Simulation summary

With r²SCAN, we obtain for an O atom (bonded to 1 In and 2 Ga; 3.80 Å from the defect) at an O vacancy holding one H (charge -1; as H on metal; the missing O was bonded to 3 In and 1 Zn; nearest metals In at 1.7 Å, Zn at 2.0 Å, In at 2.5 Å, In at 2.7 Å and In at 2.8 Å) in amorphous InGaZnO4 of low density (5.53 g/cm³) (remark: such values missed their lab check; a learned potential made the glass; it may ionize in a larger cell; metals trap two of the electrons, and in HSE06 such forms are almost never as stable as charge +1) a quadrupole coupling C_Q of ¹⁷O of 5.91 MHz and a field-gradient asymmetry η of 0.31.